DFT results

PBEsol ΔSCF on r2SCAN+rVV10 geometries predicts that a W atom (bonded to O and 4 Cl, and to O of the surface) of intact adsorbed WOCl4 on bare, unpassivated (0001) surface of the α polymorph of Al2O3 (0.73 nm⁻² coverage) (remark: its lab check passed, but had no case like this; partly dissociated, with a bond stretched by over 18%; its calibration, in a metal, may not carry over; at best metastable, as a reacted form is lower; a bond of the surface opens; less sure, as electrons probably drifted into a level that the hole pulls down; functionals disagree widely; less sure for a transition metal in a compound) has a W 4f7/2 BE (vs. E_vac of the adsorbate-free surface, one-point calibration to experiment) of 40.75 eV.
r2SCAN+rVV10 gives a parallel bilayer of GaSe with its upper layer shifted 1/6 of the cell's long diagonal from AbbA AbbA stacking (under a vertical pressure of 2 GPa, sites lettered from the bottom, anions in capitals, AbbA BccB is at 1/3) (remark: not checked against measurements) an energy or enthalpy relative to AbbA BccB stacking of 95.23 meV per unit cell, a vertical separation between the closest atomic planes of neighboring layers of 3.345 Å and a Δφ (electrostatic potential in vacuum, above minus below) of -6.0 mV.
DFT-r2SCAN gives Pt interstitial in a-MoN (relaxed from the largest voids, site-averaged) (remark: this method missed its lab check; a learned potential made the glass; an estimate, as the glass settled further at some sites; other atoms move most in some hops; single hops understate the barrier to diffusion) an insertion energy at the transition state of the easiest hop, with respect to bulk Pt of 2.19 eV.
optB88-vdW//rev-vdW-DF2 gives the reaction Ti(N(CH3)2)3(Cp)* + H* → Ti(N(CH3)2)2(Cp)* + HN(CH3)2* on N/Ti-terminated TiN(100) (remark: this method puts whole depositions too far uphill) a reaction energy relative to isolated adsorbed species, without coadsorbate interactions of -1.92 eV.
optB88-vdW//rev-vdW-DF2 gives the splitting of surface-bound Ta(CH3)3Cl2 into adsorbed Ta(CH2)(CH3)2Cl2 and one hydrogen adatom on the aluminum-terminated (110) face of Al3Ta precovered with 17.9 tantalum atoms per square nanometer (in-plane cell area 1.4 nm²) (remark: the same calculation in rev-vdW-DF2 missed its lab check on clean surfaces' barriers; it binds differently on the clean surface) a coverage-induced shift of the transition-state energy from its clean-surface value, both relative to the gas phase of -5.10 eV.
PBEsol ΔSCF on HSE06 geometries gives an O atom (bonded to 3 Hf at 1.99 to 2.27 Å; 3.3 Å from the defect's centre; 4.3 Å into the amorphous Hf0.5Zr0.5O2 from the interface) at interstitial H (charge -2; spin moment 1 μB; 4.5 Å into the amorphous Hf0.5Zr0.5O2 from the interface) in a stack of all-amorphous Hf0.5Zr0.5O2-on-SiO2 stack (remark: atoms' shifts narrowly missed their lab check; one small model of the interface; includes a wider rearrangement of the stack) an initial-state (IS) core-level shift ΔEIS of O 1s, with the mean binding energy inside the defect-free amorphous Hf0.5Zr0.5O2 taken as zero of -0.72 eV and a final-state term in ΔEB(O 1s), taking the interior mean of the defect-free amorphous Hf0.5Zr0.5O2 as zero of 0.09 eV.
r2SCAN ΔSCF gives C on O's site next to interstitial Li in monoclinic HfO2 in P21/c (charge +1, on the O site with 4 Hf at 2.14 to 2.25 Å, atom: Li with 5 O at 1.86 to 2.40 Å, 1 C at 2.26 Å and 5 Hf at 2.59 to 2.81 Å, part of the defect) (remark: such values missed their lab check, which had only other elements) a Li 1s XPS chemical shift vs. Li on the Hf site (q = -3) of 1.04 eV, a Li 1s initial-state CLS vs. Li_Hf (q = -3) of 1.78 eV and a final-state contribution to the Li 1s core-level shift relative to Li on the Hf site in charge state -3 of -0.74 eV.
r2SCAN+rVV10//rev-vdW-DF2 gives H2O2* → 2 OH* on CH2CHCH2-precovered Ir(111) (2.9 CH2CHCH2/nm²) (in-plane cell area 1.03 nm²) (remark: the same calculation in rev-vdW-DF2 missed its lab check on clean surfaces' barriers; it binds differently on the clean surface) a coverage-induced shift of the transition-state energy from its clean-surface value, both relative to the gas phase of 0.08 eV.
DFT-r2SCAN predicts that cubic SrTiO3 (Pm-3m) with Ce at 6.25% of the Ti positions and a dopant density of 1.0 × 10²¹ /cm³ (periodic array of neutral dopants, at the undoped r2SCAN lattice, site symmetry m-3m) (remark: not checked against measurements; forms that distort the whole host were lower) has a mean Ce nearest-neighbour bond length of 2.119 Å, a displacement of the Ce atom from its ideal lattice site of 0.00 Å and a ⟨dNN⟩ of the replaced atom in the pure host of 1.953 Å.
RPBE-D3//r2SCAN+rVV10 gives Ru(EtCp)2 adsorbed on GaN(0001), with NH2 on three in four of the top Ga atoms and NH3 on the rest (molecular adsorption, coverage 0.95 nm⁻²) (remark: not checked against measurements; the slab has an unscreened polarization field) an E_slab+ads − E_slab − E_ads,free of -0.75 eV.
r2SCAN on HSE06 geometries predicts that the complex formed by As substituting for Si and Mg substituting for Si (AsSi–MgSi) in 4H-silicon carbide in #186 (4H polytype, charge +1, spin 1, on the hexagonal site of Si and the quasi-cubic site of Si, about Cs symmetry, nucleus: Si with 4 C at 1.85 to 1.88 Å, 1.85 Å from the atom with the most spin, mean of 2 alike) has an atomic spin population (Voronoi partitioning) of 0.002 electrons.
r2SCAN+rVV10 predicts that the band of the O-H stretch of hydrogen-bonded OH bonded to Si (the 2nd highest in wavenumber of 3 such; one mode per cell) at the reacting site after the step O-H* + SiMe3(NEt2) → O-SiMe2(NEt2)* + CH4 on amorphous SiO2 with 4.1 OH/nm² (in-plane cell area of 1.5 nm²) (remark: one small patch, and a learned potential made the glass; the product may have lower forms) has an average bond length for the stretching mode of 0.982 Å, a longitudinal interatomic force constant (Cartesian IFC) of the bond of 39.7 eV/Å² and a H···O H-bond distance of 1.66 Å.